rhombohedral S2SmTl (No. 166), Bi atom occupying a Sm lattice site (BiSm), site fraction 1/7
functional: r2SCAN
remark: doubtful: the cells may be in different spin or electronic states, so their differences needn't come from the stated change
average DOS within approximately ±0.4 eV of the Fermi level: 0.402 states/eV per atom
spin polarization around the Fermi energy: 83.09 %
total spin magnetic moment of the cell: 30.18 μB
maximum local spin moment: 4.998 μB

trigonal OZr2 (No. 162), neutral vacancy on the Zr sublattice (VZr), 27-atom supercell
functional: PBEsol
average DOS within approximately ±0.4 eV of the Fermi level: 0.652 states/eV per atom

orthorhombic PtSb2Sr (No. 63)
functional: PBEsol
V/N: 26.3 Å^3/atom

orthorhombic AsFr2P2 (No. 69), neutral vacancy on the P sublattice (VP), 30-atom supercell
functional: HSE06
calculated largest energy gap near the Fermi level: 0.615 eV
calculated energy separation between the highest filled and lowest empty states: 0.615 eV
total spin magnetic moment of the cell: 1 μB
maximum local spin moment: 0.230 μB